First-principles data

Compound  Space group  Method  Bulk modulus B_0 [GPa]
GeSiAs2  P3m1  r²SCAN+rVV10  36
Sn2GeTe3  P3m1, no. 156  r2SCAN  30
chalcopyrite NaPN2  I-42d  r²SCAN+rVV10  145
CsSnBi  Cmc21, no. 36  r2SCAN  19
MnFeS2  P-3m1, no. 164  r2SCAN  88
MgHgCd2S4  I-42m, no. 121  r²SCAN+rVV10  62
TlMg2SbO6  R3, no. 146  r²SCAN+rVV10  151
Be5PtTe6  P-4m2  r2SCAN  64